First-principles data

Formula	Space group	Case	Functional	Calculated band gap [eV]
HfV₅C₃N₃	P3m1	-	hybrid DFT (HSE06)	0.00
BaCa₂O₃	Immm	same cell size and shape as BaSr₂O₃	r²SCAN+rVV10	2.86